amorphous 4:2:3 indium-gallium-zinc oxide, O atom (bonded to 2 In and 1 Zn; 3.75 Å from the defect) at an O vacancy holding one H (charge -1; as H on metal; the missing O was bonded to 1 In, 1 Ga and 2 Zn; nearest metals In at 1.4 Å, In at 2.1 Å, In at 2.1 Å, Zn at 3.0 Å and Ga at 3.4 Å) / r2SCAN (remark: not checked against measurements; a learned potential made the glass; metals trap two of the electrons, and in HSE06 such forms are almost never as stable as charge +1; without the cell's charged background, about 0.2 eV higher per unit of positive charge; with the core hole its sign may differ) / O 1s BE shift (initial state only) vs. mean O BE of the defect-free film: -1.08 eV / initial-state O 1s core-level binding energy shift relative to the same atom in the defect-free structure: -0.12 eV
In-Zn-O in the amorphous phase (In:Zn at. ratio 1:1), O atom (bonded to 3 Zn; to 4 Zn without the defect; 1.45 Å from the defect) at interstitial H (charge +1; as a hydroxyl; nearest metals Zn at 2.4 Å, In at 2.5 Å, Zn at 2.6 Å, In at 2.7 Å and Zn at 2.7 Å) / r2SCAN (remark: not checked against measurements; a learned potential made the glass; includes a lasting rearrangement of the glass; without the cell's charged background, about 0.2 eV higher per unit of positive charge; with the core hole its sign may differ) / O 1s BE shift (initial state only) vs. mean O BE of the defect-free film: -0.43 eV / initial-state O 1s core-level binding energy shift relative to the same atom in the defect-free structure: -0.18 eV
Ga-Zn-O in the amorphous phase (Ga:Zn at. ratio 1:5), O atom (bonded to 1 Ga and 2 Zn; to 4 Zn without the defect; 2.33 Å from the defect) at an O vacancy holding two H (charge +2; as one H on metal and a hydroxyl; the missing O was bonded to 2 Ga and 1 Zn; nearest metals Ga at 1.4 Å, Zn at 1.9 Å, Ga at 2.3 Å, Zn at 3.6 Å and Zn at 3.6 Å) / r2SCAN (remark: not checked against measurements; a learned potential made the glass; includes a lasting rearrangement of the glass; without the cell's charged background, about 0.2 eV higher per unit of positive charge; with the core hole its sign may differ) / O 1s BE shift (initial state only) vs. mean O BE of the defect-free film: -0.19 eV / initial-state O 1s core-level binding energy shift relative to the same atom in the defect-free structure: 0.04 eV
amorphous In-Ga-Zn oxide (In:Ga:Zn = 5:1:6), O atom (bonded to 1 In and 2 Zn; to 2 In and 2 Zn without the defect; 2.96 Å from the defect) at an O vacancy (charge +2; the missing O was bonded to 1 In, 1 Ga and 1 Zn; nearest metals Zn at 2.4 Å, Ga at 2.7 Å, In at 2.8 Å, Zn at 3.2 Å and Zn at 3.3 Å) / r2SCAN (remark: not checked against measurements; a learned potential made the glass; without the cell's charged background, about 0.2 eV higher per unit of positive charge; with the core hole its sign may differ) / O 1s BE shift (initial state only) vs. mean O BE of the defect-free film: 0.05 eV / initial-state O 1s core-level binding energy shift relative to the same atom in the defect-free structure: -0.12 eV
Ga-Zn-O in the amorphous phase (Ga:Zn at. ratio 1:1), O atom (bonded to 1 Ga and 2 Zn; 3.10 Å from the defect) at an O vacancy holding one H (charge +1; as H on metal; the missing O was bonded to 2 Ga and 2 Zn; nearest metals Zn at 1.6 Å, Zn at 1.9 Å, Ga at 3.1 Å, Zn at 3.1 Å and Ga at 3.2 Å) / r2SCAN (remark: not checked against measurements; a learned potential made the glass; includes a lasting rearrangement of the glass; without the cell's charged background, about 0.2 eV higher per unit of positive charge; with the core hole its sign may differ) / O 1s BE shift (initial state only) vs. mean O BE of the defect-free film: -0.37 eV / initial-state O 1s core-level binding energy shift relative to the same atom in the defect-free structure: 0.00 eV
Ga-Zn-O in the amorphous phase (Ga:Zn at. ratio 1:2), O atom (bonded to 1 Ga and 3 Zn; 2.63 Å from the defect) at an O vacancy holding two H (charge +2; as one H on metal and a hydroxyl; the missing O was bonded to 1 Ga and 3 Zn; nearest metals Ga at 1.9 Å, Zn at 1.9 Å, Zn at 2.1 Å, Zn at 2.8 Å and Zn at 3.3 Å) / r2SCAN (remark: not checked against measurements; a learned potential made the glass; without the cell's charged background, about 0.2 eV higher per unit of positive charge; with the core hole its sign may differ) / O 1s BE shift (initial state only) vs. mean O BE of the defect-free film: 0.71 eV / initial-state O 1s core-level binding energy shift relative to the same atom in the defect-free structure: 0.53 eV
low-density non-crystalline InGaZnO4 (mass density 5.53 g/cm³), O atom (bonded to 1 Ga and 3 Zn; 3.91 Å from the defect) at interstitial H (charge +1; as a hydroxyl; nearest metals Ga at 2.3 Å, Zn at 2.6 Å, Zn at 2.9 Å, Zn at 3.6 Å and Zn at 3.6 Å) / r2SCAN (remark: not checked against measurements; a learned potential made the glass; includes a lasting rearrangement of the glass; without the cell's charged background, about 0.2 eV higher per unit of positive charge; with the core hole its sign may differ) / O 1s BE shift (initial state only) vs. mean O BE of the defect-free film: 0.43 eV / initial-state O 1s core-level binding energy shift relative to the same atom in the defect-free structure: -0.06 eV
amorphous Ga2O3 (a-Ga2O3), O atom (bonded to 3 Ga; 3.05 Å from the defect) at an O vacancy holding two H (charge +2; as one H on metal and a hydroxyl; the missing O was bonded to 3 Ga; nearest metals Ga at 1.8 Å, Ga at 1.8 Å, Ga at 2.6 Å, Ga at 3.1 Å and Ga at 3.5 Å) / r2SCAN (remark: not checked against measurements; a learned potential made the glass; without the cell's charged background, about 0.2 eV higher per unit of positive charge; with the core hole its sign may differ) / O 1s BE shift (initial state only) vs. mean O BE of the defect-free film: 0.02 eV / initial-state O 1s core-level binding energy shift relative to the same atom in the defect-free structure: 0.35 eV